Simulation summary

Crystal  Space group  Case  Theory  Ionization potential (IP) [eV]
magnesium nickel oxide Mg$_4$NiO$_5$  C2/m  (101) slab, outermost layer Mg$_4$NiO$_5$, subsurface Mg$_4$NiO$_5$, from the bulk band edges  hybrid DFT (HSE06)  5.59
Ca4GeN4  P21/c  (10-1) surface, ending in Ge over N, from the bulk band edges  hybrid DFT (HSE06)  4.48